First-principles data

Q: What does r²SCAN+rVV10 give for Pnnm PtGe2(010) on R-3m Sr3V2O8(01-12)?
A: The shortest interatomic distance across the interface is 1.92 Å and the interface dipole (ID) is 2.03 eV.

Task: estimate the r²SCAN+rVV10 with HSE06 band edges result for Mg(10-10) (P6_3/mmc) deposited on GdAlO3(110) (Pnma) (remark: this method failed a lab check: a barrier's change between two metals on one substrate; 4f levels left out).
Answer: n-type SBH 2.12 eV and p-type SBH 4.71 eV

Q: What does r²SCAN+rVV10 with HSE06 band edges give for P42/mnm GeO2(110) on F-43m BP(110)?
A: The valence-band offset (GeO2 minus BP) is -2.05 eV and the conduction-band offset (GeO2 minus BP) is -0.255 eV.

Q: What does r²SCAN+rVV10 with HSE06 band edges give for Pm-3m YMg(100) on Pmna PdP2O6(210) (remark: this method failed a lab check: a barrier's change between two metals on one substrate)?
A: The n-type SBH is 1.02 eV and the p-type SBH is 2.93 eV.

Q: What does r2SCAN give for the FeSc/a-Al2O3 interface (remark: a learned potential made the glass)?
A: The work function Φ of the detached electrode is 3.00 eV and the work per unit area to separate the interface without relaxation is 3.41 J/m².

Task: estimate the r²SCAN+rVV10 result for the NiSi2(111) (Fm-3m)/In(101) (I4/mmm) interface.
Answer: work per unit area to separate the interface into two free surfaces 1.42 J/m², shortest interatomic distance across the interface 2.70 Å and Φ(NiSi2) − Φ(In) 0.714 eV

Q: What does r²SCAN+rVV10 give for I4/mmm Rb2CaH4(001) on Pn-3m Cu2O(111), fit 2?
A: The work per unit area to separate the interface into two free surfaces is 0.969 J/m², the shortest interatomic distance across the interface is 1.53 Å and the interface dipole (ID) is -3.79 eV.

Q: What does r²SCAN+rVV10 with HSE06 band edges give for Fm-3m Na2O(110) on P-4m2 Si3Ge(112) [diamond structure (110)]?
A: The valence-band offset (Na2O minus Si3Ge) is -3.37 eV and the conduction-band offset (Na2O minus Si3Ge) is -0.603 eV.